{"formula": "monoclinic PbGeBr2Cl2", "sg": "Pm, monoclinic", "xc": "optB86b-vdW", "density [g/cm³]": 4.80}
{"formula": "trigonal Zr2Mg2C", "sg": "P-3m1, trigonal", "xc": "phonons alone in PBEsol, at 300 K", "mean free path of electrons at 300 K [nm]": 8.2}
{"formula": "SrTl2In2", "sg": "I4/mmm", "case": "wavelength: 300, thickness: 10", "xc": "DFT (PBEsol)", "chroma C*": 3, "share of sunlight that a flat surface absorbs [%]": 31, "transmittance of daylight through a film 10 nm thick [%]": 17, "width of the hyperbolic range of photon energy [eV]": 0.00, "contrast of the reflectance between polarisations at 300 nm [points]": 7}
{"formula": "orthorhombic NbZrB2", "sg": "Amm2, orthorhombic", "xc": "r2SCAN meta-GGA", "density [g/cm³]": 6.86, "energy above competing phases [meV/atom]": 46, "cohesive energy [eV/atom]": 6.91, "states at Fermi level [per eV per atom]": 0.35}
{"formula": "tetragonal Pd3As", "sg": "I-4, tetragonal", "xc": "r2SCAN meta-GGA", "volume [Å³/atom]": 15.3}
{"formula": "triclinic Mo3O9·H2O", "sg": "P1, triclinic", "xc": "r2SCAN meta-GGA", "volume [Å³/atom]": 12.0}
{"formula": "B2 PdCa", "xc": "r2SCAN meta-GGA", "volume [Å³/atom]": 21.6}
{"formula": "tetragonal LaLiO2", "sg": "P4/mmm, tetragonal", "xc": "r²SCAN+U", "density [g/cm³]": 5.73, "energy above competing phases [meV/atom]": 136}
{"formula": "orthorhombic AuNaSi", "sg": "Imm2, orthorhombic", "xc": "r2SCAN meta-GGA", "formation energy [eV/atom]": -0.30}
{"formula": "monoclinic W2Tb2C3", "sg": "C2/m, monoclinic", "xc": "r2SCAN meta-GGA", "formation energy [eV/atom]": -0.42}
{"formula": "hexagonal BaLi2Si3", "sg": "P6/mmm, hexagonal", "xc": "r2SCAN meta-GGA", "formation energy [eV/atom]": -0.25}
{"formula": "orthorhombic MgS2", "sg": "Pnnm, orthorhombic", "xc": "r2SCAN meta-GGA", "density [g/cm³]": 2.51, "energy above competing phases [meV/atom]": 43}
{"formula": "IrSCl", "sg": "Pmmn", "xc": "r²SCAN+rVV10", "hole mass in the heaviest direction [mₑ]": 1.72, "holes' distance to the next band at their edge [eV]": 0.98, "electrons' least distance to the next band, among the states near their edge [eV]": 0.05, "holes' least distance to the next band, among the states near their edge [eV]": 0.76, "electron mass in the lightest direction within the layers [mₑ]": 0.07, "ratio of the heaviest to the lightest electron mass within the layers": 36.2}
{"formula": "cubic perovskite PaKO3", "xc": "r2SCAN meta-GGA", "computed band gap [eV]": 3.43}
{"formula": "MgCuSn", "sg": "P4/nmm", "xc": "r2SCAN meta-GGA", "magnetic moment [μB/atom]": 0.00}
{"formula": "trigonal BiPbNaF6", "sg": "P3, trigonal", "xc": "r2SCAN meta-GGA", "magnetic moment [μB/atom]": 0.00}